Simulation summary

We ran GGA-PBEsol on monoclinic ScGa₃Al₄N₈ [Pm, no. 6] and found that its average Sc-site bond length (4 nearest neighbors) is 2.038 Å.

We ran r²SCAN on Sc3AlB2N6 [Cm] and found that its average Sc-site bond length (4 nearest neighbors) is 2.108 Å.

We ran GGA-PBEsol on monoclinic CuScSi₂O₆ [C2/c, no. 15] and found that its average Sc-site bond length (4 nearest neighbors) is 1.982 Å.

We ran GGA-PBE on ScGa2Al3N6 [Cm] and found that its average Sc-site bond length (4 nearest neighbors) is 2.076 Å.

We ran r²SCAN on monoclinic Sc₂AlBN₄ [Pm, no. 6] and found that its average Sc-site bond length (4 nearest neighbors) is 2.184 Å.

We ran GGA-PBE on GaSc3N4 [Cm] and found that its average Sc-site bond length (4 nearest neighbors) is 2.144 Å.